* Cu2AlBSe4 [I-4], temperature: 300: Boltzmann equation in PET-MAD, on a structure that the potential relaxed and DFT didn't share of the lattice thermal conductivity that is tunnelling between modes at 300 K by the Boltzmann equation in a learned potential 2.87 %, share of the heat-carrying phonons' scattering that is by four-phonon collisions at 300 K by the Boltzmann equation in a learned potential 9.1 %, free path beyond which half of the heat is carried at 300 K by the Boltzmann equation in a learned potential 110.6 nm, lattice thermal conductivity along a at 300 K by the Boltzmann equation in a learned potential 4.63 W/(m K), lattice thermal conductivity along b at 300 K by the Boltzmann equation in a learned potential 4.63 W/(m K), lattice thermal conductivity along c at 300 K by the Boltzmann equation in a learned potential 5.30 W/(m K)
* CdGa₂SnP₄ [I4̄2m], temperature: 300: Boltzmann equation in PET-MAD, on a structure that the potential relaxed and DFT didn't share of the lattice thermal conductivity that is tunnelling between modes at 300 K by the Boltzmann equation in a learned potential 0.24 %, share of the heat-carrying phonons' scattering that is by four-phonon collisions at 300 K by the Boltzmann equation in a learned potential 16.4 %, free path beyond which half of the heat is carried at 300 K by the Boltzmann equation in a learned potential 338.3 nm, lattice thermal conductivity along a at 300 K by the Boltzmann equation in a learned potential 24.49 W/(m K), lattice thermal conductivity along b at 300 K by the Boltzmann equation in a learned potential 24.49 W/(m K), lattice thermal conductivity along c at 300 K by the Boltzmann equation in a learned potential 20.82 W/(m K)
* MgNiO2 [I41/amd], temperature: 300: Boltzmann equation in PET-OMat, on a structure that the potential relaxed and DFT didn't share of the lattice thermal conductivity that is tunnelling between modes at 300 K by the Boltzmann equation in a learned potential 2.11 %, share of the heat-carrying phonons' scattering that is by four-phonon collisions at 300 K by the Boltzmann equation in a learned potential 6.6 %, free path beyond which half of the heat is carried at 300 K by the Boltzmann equation in a learned potential 275.7 nm, lattice thermal conductivity along a at 300 K by the Boltzmann equation in a learned potential 27.35 W/(m K), lattice thermal conductivity along b at 300 K by the Boltzmann equation in a learned potential 27.35 W/(m K), lattice thermal conductivity along c at 300 K by the Boltzmann equation in a learned potential 25.80 W/(m K)
* Li₃VO₄ [I4̄2m], temperature: 300: Boltzmann equation in PET-MAD, on a structure that the potential relaxed and DFT didn't share of the lattice thermal conductivity that is tunnelling between modes at 300 K by the Boltzmann equation in a learned potential 2.06 %, share of the heat-carrying phonons' scattering that is by four-phonon collisions at 300 K by the Boltzmann equation in a learned potential 8.2 %, free path beyond which half of the heat is carried at 300 K by the Boltzmann equation in a learned potential 33.4 nm, lattice thermal conductivity along a at 300 K by the Boltzmann equation in a learned potential 15.86 W/(m K), lattice thermal conductivity along b at 300 K by the Boltzmann equation in a learned potential 15.86 W/(m K), lattice thermal conductivity along c at 300 K by the Boltzmann equation in a learned potential 14.00 W/(m K)
* Cs₈Pb₇GeO₁₂ [R3], temperature: 300: Boltzmann equation in PET-MAD, on a structure that the potential relaxed and DFT didn't share of the lattice thermal conductivity that is tunnelling between modes at 300 K by the Boltzmann equation in a learned potential 27.68 %, share of the heat-carrying phonons' scattering that is by four-phonon collisions at 300 K by the Boltzmann equation in a learned potential 9.9 %, free path beyond which half of the heat is carried at 300 K by the Boltzmann equation in a learned potential 24.1 nm, lattice thermal conductivity along a at 300 K by the Boltzmann equation in a learned potential 0.73 W/(m K), lattice thermal conductivity along b at 300 K by the Boltzmann equation in a learned potential 0.73 W/(m K), lattice thermal conductivity along c at 300 K by the Boltzmann equation in a learned potential 0.72 W/(m K)
* InSbO4 [I41md], temperature: 300: Boltzmann equation in PET-MAD, on a structure that the potential relaxed and DFT didn't share of the lattice thermal conductivity that is tunnelling between modes at 300 K by the Boltzmann equation in a learned potential 2.23 %, share of the heat-carrying phonons' scattering that is by four-phonon collisions at 300 K by the Boltzmann equation in a learned potential 5.1 %, free path beyond which half of the heat is carried at 300 K by the Boltzmann equation in a learned potential 54.5 nm, lattice thermal conductivity along a at 300 K by the Boltzmann equation in a learned potential 13.93 W/(m K), lattice thermal conductivity along b at 300 K by the Boltzmann equation in a learned potential 13.93 W/(m K), lattice thermal conductivity along c at 300 K by the Boltzmann equation in a learned potential 23.02 W/(m K)
* ZnBe₂Te₃ [P3m1], temperature: 300: Boltzmann equation in PET-MAD, on a structure that the potential relaxed and DFT didn't share of the lattice thermal conductivity that is tunnelling between modes at 300 K by the Boltzmann equation in a learned potential 0.72 %, share of the heat-carrying phonons' scattering that is by four-phonon collisions at 300 K by the Boltzmann equation in a learned potential 11.8 %, free path beyond which half of the heat is carried at 300 K by the Boltzmann equation in a learned potential 249.8 nm, lattice thermal conductivity along a at 300 K by the Boltzmann equation in a learned potential 25.04 W/(m K), lattice thermal conductivity along b at 300 K by the Boltzmann equation in a learned potential 25.04 W/(m K), lattice thermal conductivity along c at 300 K by the Boltzmann equation in a learned potential 16.35 W/(m K)
* CrSnAsO₆ [P312], temperature: 300: Boltzmann equation in PET-OMat, on a structure that the potential relaxed and DFT didn't share of the lattice thermal conductivity that is tunnelling between modes at 300 K by the Boltzmann equation in a learned potential 1.04 %, share of the heat-carrying phonons' scattering that is by four-phonon collisions at 300 K by the Boltzmann equation in a learned potential 2.4 %, free path beyond which half of the heat is carried at 300 K by the Boltzmann equation in a learned potential 85.9 nm, lattice thermal conductivity along a at 300 K by the Boltzmann equation in a learned potential 22.65 W/(m K), lattice thermal conductivity along b at 300 K by the Boltzmann equation in a learned potential 22.65 W/(m K), lattice thermal conductivity along c at 300 K by the Boltzmann equation in a learned potential 22.02 W/(m K)